Simulation summary

LDA predicts that the B<sub>C</sub> defect (next to 4 Ti and 2 W) in triclinic Ti<sub>5</sub>WC<sub>6</sub> (No. 2) (substituted fraction x = 1/18) has a lattice parameter a of 3.023 Å, a b-axis lattice constant of 6.053 Å, a lattice constant c of 6.747 Å, a mean dopant-site bond length (CN = 6) of 2.172 Å and a per-atom volume change ΔV/V<sub>0</sub> of 0.541 %.
LDA predicts that the N<sub>i</sub> (q = 0) defect in trigonal AlIn<sub>3</sub>N<sub>4</sub> (No. 156) (relative to the pure elements, supercell of 32 atoms) (remark: doubtful: it includes the strain energy of another functional's geometry) has a defect formation energy of 1.42 eV.